Simulation summary

## LiAlSi in F-43m
PET-OMAD-S (machine-learned potential) results
formation enthalpy: -0.21 eV per atom

## BaSr2Y4O9 in R3, #146
PBEsol results
formation enthalpy: -3.28 eV per atom

## AlZr2Ti in P4/mmm
r2SCAN results
formation enthalpy: -0.20 eV per atom

## Rb3LuBrCl5 in P1, #1
PBEsol results
formation enthalpy: -2.13 eV per atom

## MgV2O2F8 in C2/m, #12
r2SCAN+rVV10 results
formation enthalpy: -3.14 eV per atom

## HgScAu2Si2 in P-6m2, #187
SCAN results
remark: doubtful: it includes the strain energy of another functional's geometry
formation enthalpy: -0.40 eV per atom

## TaW4Mo in Cmm2, #35
PBEsol results
formation enthalpy: -0.05 eV per atom

## CuBO2 in C2/c, #15
r2SCAN+rVV10 results
formation enthalpy: -1.66 eV per atom